DFT results

1. W2HfGeO8 (Immm): SevenNet-l3i5 (machine-learned potential) (remark: doubtful: it relaxed to a cell whose proportions differ from the given one's by over 8%) shear modulus (VRH average) 70.62 GPa, VRH Young's modulus 191.1 GPa, highest Gamma-point phonon wavenumber of the calculated cell 786.1 1/cm
2. Hf3Sn3N8 (R-3m), neutral N vacancy (next to 2 Hf and 2 Sn), 28-atom cell: PBEsol average outward displacement of the defect's nearest neighbors 0.016 Å, maximum host-atom displacement 0.160 Å
3. H5P3O10 (P-1): r2SCAN (remark: doubtful) reciprocal of the direction-averaged inverse hole effective mass 6.325 m_0
4. Zn2NCl (R3m), sheet, 2 layers: optB88-vdW (remark: doubtful) work function 3.97 eV
5. L12 TiZn3 (Pm-3m), (111) surface, 6.7 Å film: revPBE work function 3.41 eV
6. TaNbW2S8, I substituting for S (next to 1 Nb, 1 Ta and 1 W) in a sheet, 1 in 24: PBE energy of substitution 0.62 eV
7. Sn2TiS6 (C2/m): r²SCAN+D3(BJ) reciprocal of the direction-averaged inverse hole effective mass 0.680 m_0
8. Si3C (P-4m2), neutral Si vacancy defect (Vac_Si) (next to 2 C), supercell of 32 atoms, under silicon-rich conditions: PBE defect formation energy 0.83 eV
9. ordered Si2.5Ge0.5N4 (Pm): PBE density 3.517 g/cm³, mean nearest-neighbor separation 1.751 Å, lattice constant a 7.723 Å, unit-cell parameter b 2.957 Å, c-axis lattice parameter 7.746 Å, ∠(a, c) of the conventional cell 119.8 °
10. Ge2N2O (Cmc2_1), (010) surface plane, thickness t = 5.8 Å: PBE γ_surf 1.44 J/m2
11. PdPtW (Imm2): MACE-MPA-0 (machine-learned potential) bulk modulus B 296 GPa
12. Al7P3Sb2As2 (P1): PET-OMat-S (machine-learned potential) bulk modulus B 66 GPa
13. Sn3Pb3Ge6Si8 (Pm): HSE06 (remark: doubtful: the step to a band edge, which was taken from another method's bands, may not hold here) calculated electronic band gap 0.00 eV
14. In3Se2S (Cm): PBE+D3 reciprocal of the direction-averaged inverse hole effective mass 0.155 m_0
15. Sn4Pt (Ccce), (001) surface plane, thickness t = 6.5 Å: PET-OMAD-S (machine-learned potential) γ_surf 0.76 J/m2
16. Al2InSbAs2 (Imm2), (100) surface plane, thickness t = 8.4 Å: r2SCAN γ_surf 0.62 J/m2